DFT results

[PBEsol ΔSCF on r2SCAN geometries] monoclinic HfO2 (P2_1/c, no. 14), aluminum–niobium defect pair (AlHf–NbHf), charge 0, atom: O with 1 Al at 2.02 Å, 1 Nb at 2.05 Å and 1 Hf at 2.13 Å, 2.0 Å from the defect (remark: such values missed their lab check): O 1s binding energy shift with respect to the corresponding site in the pristine bulk = -0.04 eV, O 1s core-level shift with respect to the site-averaged pristine bulk value = -0.28 eV
[HSE06 ΔSCF on r2SCAN geometries] amorphous In-Ga-Zn oxide (In:Ga:Zn = 1:4:1), O atom (neighbours Ga at 1.85 Å (which has 4 O), Ga at 1.87 Å (4 O), Ga at 1.91 Å (5 O); 2.41 Å from the defect) at an O vacancy (charge +2; the missing O was bonded to 1 In and 3 Ga; nearest metals Ga at 2.1 Å, Ga at 2.2 Å, Ga at 2.3 Å, In at 2.5 Å and Ga at 3.1 Å) (remark: not checked against measurements; a learned potential made the glass; includes a lasting rearrangement of the glass; without the cell's charged background, about 0.2 eV higher per unit of positive charge): O 1s core-level binding energy shift relative to the O average in the defect-free film = 0.72 eV
[r2SCAN ΔSCF on r2SCAN+rVV10 geometries] (101)-oriented α-cristobalite SiO2 with a single-silanol surface concentration of 4.9 × 10¹⁴ cm⁻², O atom (bonded to C and Al) of intact adsorbed Al(OEt)3, coverage 0.61 per nm² (remark: not checked against measurements): core-level O 1s binding-energy shift (relative to O bonded to C and Al in gaseous Al(OEt)3) = -0.63 eV, initial-state part of the O 1s shift (relative to O bonded to C and Al in gaseous Al(OEt)3) = -0.15 eV, final-state (screening) part of the O 1s shift (relative to O bonded to C and Al in gaseous Al(OEt)3) = -0.48 eV
[r2SCAN ΔSCF] hexagonal La2O3, yttrium–oxygen defect pair (Y_{La}–O_{i}), charge 0, on the O site with 6 La at 2.73 Å, atom: O with 1 O at 1.46 Å, 1 Y at 2.32 Å and 3 La at 2.49 to 3.12 Å, part of the defect (remark: such values missed their lab check): O 1s core-level shift with respect to the site-averaged pristine bulk value = 2.78 eV, O 1s BE shift due to initial-state effects, relative to the pristine bulk value averaged over O sites = 2.35 eV, screening contribution to the O 1s binding-energy shift vs. the oxygen site average in the pristine crystal = 0.43 eV
[LAK ΔSCF on r2SCAN geometries] amorphous In-Ga-O with In:Ga = 2:1, O atom (neighbours Ga at 1.82 Å (which has 4 O), Ga at 1.94 Å (5 O), In at 2.16 Å (6 O)), defect-free, quenched sample 5 (remark: not checked against measurements; a learned potential made the glass): O 1s core-level binding energy shift relative to the O average in the defect-free film = -0.27 eV
[r2SCAN ΔSCF] amorphous In-Zn-O with In:Zn = 2:1, O atom (of a hydroxyl; neighbours In at 2.25 Å (which has 6 O), In at 2.29 Å (6 O), In at 2.30 Å (6 O); H at 0.983 Å; 0.98 Å from the defect) at interstitial H (charge +1; as a hydroxyl; nearest metals Zn at 2.4 Å, In at 2.5 Å, In at 2.6 Å, In at 2.7 Å and Zn at 2.8 Å) (remark: a learned potential made the glass; without the cell's charged background, about 0.2 eV higher per unit of positive charge): O 1s core-level binding energy shift relative to the O average in the defect-free film = 1.76 eV
[PBEsol ΔSCF on r2SCAN geometries] monoclinic HfO2(001) between TaN(001) electrodes, O atom (bonded to 2 Hf at 2.00 to 2.20 Å and 1 Ta at 2.02 Å; 3.7 Å from the defect's centre; 1.8 Å into the monoclinic HfO2(001) from the electrode's outer plane) at Al on Hf's site (3.2 Å into the monoclinic HfO2(001) from the electrode's outer plane) in a stack (remark: atoms' shifts narrowly missed their lab check; one small model of the interface; the stack has a lower, rebuilt form; includes a wider rearrangement of the stack; atoms move off their sites): O 1s core-level shift relative to the same atom in the defect-free structure = -0.35 eV, ΔE_B^initial(O 1s) vs. the same atom without the defect = -0.40 eV, final-state (screening) contribution to the O 1s binding energy shift relative to the same atom in the defect-free structure = 0.05 eV
[PBEsol ΔSCF on HSE06 geometries] nitrided SiO2/Si(001), O atom (bonded to 2 Si at 1.64 to 1.65 Å with an angle of 127°; 2.8 Å from the defect's centre; 1.9 Å into the amorphous SiO2 from the interface) at a Si dangling bond (backed by three Si) with added OH (charge 0; 0.1 Å into the Si from the interface) in a stack (remark: atoms' shifts narrowly missed their lab check; one small model of the interface): O 1s core-level shift relative to the same atom in the defect-free structure = 0.33 eV, ΔE_B^initial(O 1s) vs. the same atom without the defect = 0.41 eV, final-state (screening) contribution to the O 1s binding energy shift relative to the same atom in the defect-free structure = -0.08 eV
[HSE06 ΔSCF on r2SCAN geometries] amorphous In-Ga-O with In:Ga = 3:1, O atom (neighbours Ga at 1.85 Å (which has 4 O), Ga at 1.94 Å (5 O), In at 2.09 Å (5 O); 2.83 Å from the defect) at an O vacancy holding one H (charge +1; as H on metal; the missing O was bonded to 3 In; nearest metals In at 2.2 Å, In at 2.5 Å, In at 2.6 Å, In at 2.8 Å and Ga at 3.0 Å) (remark: not checked against measurements; a learned potential made the glass; without the cell's charged background, about 0.2 eV higher per unit of positive charge): O 1s core-level binding energy shift relative to the O average in the defect-free film = 0.53 eV